First-principles data

According to r2SCAN meta-GGA, BaAl<sub>4</sub>Sb<sub>2</sub>O<sub>12</sub> (I4/m) has an energy spacing of the two uppermost valence bands of 0.26 eV.
At the r²SCAN+rVV10 level, Cs4HgAs2 (R-3m) shows an energy spacing of the two uppermost valence bands of 0.24 eV.
According to r²SCAN+rVV10, Cs<sub>2</sub>LiInAs<sub>2</sub> (Ibam) has an energy spacing of the two uppermost valence bands of 0.09 eV.
At the r2SCAN meta-GGA level, Zr<sub>3</sub>SiO<sub>8</sub> (I-42m) shows an energy spacing of the two uppermost valence bands of 0.00 eV.
At the r2SCAN meta-GGA level, BaSr2TiO5 (Immm) shows an energy spacing of the two uppermost valence bands of 0.00 eV.
At the r2SCAN meta-GGA level, Ga(SH)S (Pna2<sub>1</sub>) shows an energy spacing of the two uppermost valence bands of 0.02 eV.
According to r²SCAN+rVV10, Er5C2Br9 (P21/c) has an energy spacing of the two uppermost valence bands of 0.00 eV.
At the r2SCAN meta-GGA level, CdHPO<sub>3</sub> (R-3) shows an energy spacing of the two uppermost valence bands of 0.00 eV.
According to r²SCAN+rVV10, C<sub>2</sub>H<sub>8</sub>INS (P2<sub>1</sub>/c) has an energy spacing of the two uppermost valence bands of 0.00 eV.
At the r²SCAN+rVV10 level, ordered Hg<sub>0.5</sub>Cd<sub>0.5</sub>Te (I-42d) shows an energy spacing of the two uppermost valence bands of 0.00 eV.
According to r²SCAN+rVV10, C5H8N2 (P21/c) has an energy spacing of the two uppermost valence bands of 0.00 eV.
According to r2SCAN meta-GGA, monoclinic CaGe<sub>2</sub>O<sub>5</sub> has an energy spacing of the two uppermost valence bands of 0.13 eV.
According to r²SCAN+rVV10, RbPbSbBr<sub>6</sub> (P312) has an energy spacing of the two uppermost valence bands of 0.25 eV.
According to r2SCAN meta-GGA, Ba<sub>2</sub>Y<sub>2</sub>Zn<sub>8</sub>O<sub>13</sub> (Cm) has an energy spacing of the two uppermost valence bands of 0.08 eV.
According to r2SCAN meta-GGA, RbNd<sub>2</sub>CuS<sub>4</sub> (Cmcm) has an energy spacing of the two uppermost valence bands of 0.00 eV.
According to r2SCAN meta-GGA, Cs<sub>2</sub>SrCd<sub>2</sub>O<sub>4</sub> (C2/m) has an energy spacing of the two uppermost valence bands of 0.03 eV.